| Formula | Theory | Longest C-C bond length within the adsorbate [Å] |
|---|---|---|
| cyclo[CH2CH2CH2CH2CH2] ring adsorbed on Si-terminated IrSi(011) (b < a < c setting) | rev-vdW-DF2 | 1.55 |